Simulation summary

r²SCAN predicts that CsMg2P3O10 in Pbcn has a density-of-states mass of conduction electrons of 0.50 m0, a NC (300 K) of 9e+18 cm⁻³, an energy separation to the next conduction band of 0.85 eV, a mh* of 7.3 m0, a hole DOS effective mass of 6.1 m0 and a Nv at 300 K of 3.8e+20 cm⁻³.
r²SCAN+U gives KFe(HSO4)(SO4)·2H2O in P1 a density-of-states mass of conduction electrons of 17 m0, a NC (300 K) of 1.8e+21 cm⁻³, an energy separation to the next conduction band of the same spin of 0.13 eV, a separation between Ec↑ and Ec↓ of 0.51 eV, a mh* of 30 m0 and a hole DOS effective mass of 12 m0.
r²SCAN gives Rb2PaNpO6 (rubidium protactinium neptunium oxide) in P4/mmm a density-of-states mass of conduction electrons of 12 m0, a NC (300 K) of 1e+21 cm⁻³, an energy separation to the next conduction band of the same spin of 0.00 eV, a hole DOS effective mass of 31 m0, a Nv at 300 K of 4.3e+21 cm⁻³ and a ΔE to next VB (same spin) of 0.64 eV.
r²SCAN predicts that Na2HPO4·H2O in P-1 has a density-of-states mass of conduction electrons of 0.51 m0, a NC (300 K) of 9e+18 cm⁻³, an energy separation to the next conduction band of 2.92 eV, a mh* of 34 m0, a hole DOS effective mass of 25 m0 and a Nv at 300 K of 3.2e+21 cm⁻³.
r²SCAN predicts that AgF2 (silver(II) fluoride) in Cmce has a density-of-states mass of conduction electrons of 9.1 m0, a NC (300 K) of 6.9e+20 cm⁻³, an energy separation to the next conduction band of the same spin of 4.25 eV, a mh* of 3.4 m0, a hole DOS effective mass of 6.1 m0 and a Nv at 300 K of 3.8e+20 cm⁻³.
r²SCAN+U gives BiNi2BP2O10 in P21/m a density-of-states mass of conduction electrons of 11 m0, a NC (300 K) of 9.2e+20 cm⁻³, an energy separation to the next conduction band of the same spin of 0.07 eV, a mh* of 11 m0, a hole DOS effective mass of 11 m0 and a Nv at 300 K of 8.8e+20 cm⁻³.
r²SCAN gives Ba5Zn2(BO3)4F2 in C2/c a density-of-states mass of conduction electrons of 0.60 m0, a NC (300 K) of 1.2e+19 cm⁻³, an energy separation to the next conduction band of 0.69 eV, a mh* of 25 m0, a hole DOS effective mass of 11 m0 and a Nv at 300 K of 9.5e+20 cm⁻³.
r²SCAN+rVV10 gives NaTlPu2Cl8 (sodium thallium plutonium chloride) in P2/m a density-of-states mass of conduction electrons of 21 m0, a NC (300 K) of 2.4e+21 cm⁻³, an energy separation to the next conduction band of the same spin of 0.18 eV, a hole DOS effective mass of 33 m0, a Nv at 300 K of 4.7e+21 cm⁻³ and a ΔE to next VB (same spin) of 0.09 eV.